## Ce<sub>2</sub>O<sub>2</sub>Cl<sub>5</sub> (Cmmm, orthorhombic), -0.75% isotropic strain within the (010) plane
HSE results
remark: doubtful
density of states within about 0.2 eV of the Fermi level: 0.428 states/eV per atom